Calculated properties

Nb1 O10 Ta1 V2 (space group No. 6), neutral missing vanadium atom (8-fold site), supercell size: 28 atoms; PBE (remark: doubtful: the result may have an error that comes from the set-up or the analysis); mean radial displacement of the defect's first coordination shell (positive outward): -0.186 Å
B1 RbI, neutral missing rubidium atom, supercell size: 32 atoms; PBE; mean radial displacement of the defect's first coordination shell (positive outward): 0.114 Å; maximum atomic displacement in the host lattice: 0.114 Å
ordered Ga$_{0.5}$Al$_{0.5}$N (space group No. 156), neutral missing aluminum atom, supercell size: 36 atoms; PBEsol; mean radial displacement of the defect's first coordination shell (positive outward): 0.225 Å; maximum atomic displacement in the host lattice: 0.244 Å
rhombohedral LaOF, neutral missing fluorine atom, supercell size: 24 atoms; r²SCAN; mean radial displacement of the defect's first coordination shell (positive outward): -0.009 Å; maximum atomic displacement in the host lattice: 0.024 Å
S1 Se3 Ta1 W1 (space group No. 156), neutral missing tantalum atom, supercell size: 24 atoms; r2SCAN+D3(BJ); mean radial displacement of the defect's first coordination shell (positive outward): 0.020 Å; maximum atomic displacement in the host lattice: 0.099 Å
ordered Sn$_{0.25}$Si$_{0.75}$O$_2$ (space group No. 71), neutral missing silicon atom (site 1 of 2), supercell size: 36 atoms; r²SCAN; mean radial displacement of the defect's first coordination shell (positive outward): 0.165 Å; maximum atomic displacement in the host lattice: 0.318 Å
Mo1 S4 Ti1 (space group No. 187), neutral missing sulfur atom (next to 3 Ti), supercell size: 24 atoms; PBE+D3(BJ); mean radial displacement of the defect's first coordination shell (positive outward): 0.220 Å; maximum atomic displacement in the host lattice: 0.579 Å
Ga4NP3 (space group P-4m2), neutral P-on-N antisite, 32-atom cell; r²SCAN; mean radial displacement of the defect's first coordination shell (positive outward): 0.261 Å; maximum atomic displacement in the host lattice: 0.264 Å